DFT results

We ran PET-MAD-S 1.6 (machine-learned potential) on Al2SnSe (I-42d) and found that its arithmetic mean of the Voigt and Reuss shear moduli is 25.51 GPa, its VRH-averaged elastic modulus E is 65.67 GPa, its elastic stiffness c11 is 70.97 GPa, its elastic stiffness c12 is 41.86 GPa, its elastic stiffness c13 is 39.44 GPa and its elastic stiffness c33 is 79.97 GPa.
When scandium phosphate (P21/c) is calculated with PET-OMAD-S (machine-learned potential), the arithmetic mean of the Voigt and Reuss shear moduli is 129.8 GPa, the VRH-averaged elastic modulus E is 323.6 GPa, the Poisson's ratio (Voigt–Reuss–Hill average) is 0.247, the longitudinal sound velocity v_l (polycrystalline) is 9.603 km s⁻¹, the transverse sound velocity v_t of the polycrystalline aggregate is 5.569 km s⁻¹ and the Debye temperature from elastic constants is 876.4 K.
We ran PET-OMat-S (machine-learned potential) on Mg2CdZn2S5 (R3m) and found that its arithmetic mean of the Voigt and Reuss shear moduli is 22.06 GPa, its VRH-averaged elastic modulus E is 58.78 GPa, its elastic stiffness c11 is 89.50 GPa, its elastic stiffness c12 is 45.25 GPa, its elastic stiffness c13 is 38.13 GPa and its elastic stiffness c33 is 105.0 GPa.
We ran SevenNet-0 (machine-learned potential) on Zr4TiNbN6 (zirconium titanium niobium nitride) (P3m1) and found that its arithmetic mean of the Voigt and Reuss shear moduli is 91.29 GPa, its VRH-averaged elastic modulus E is 245.4 GPa, its elastic stiffness c11 is 379.8 GPa, its elastic stiffness c12 is 196.0 GPa, its elastic stiffness c13 is 219.1 GPa and its elastic stiffness c33 is 336.3 GPa.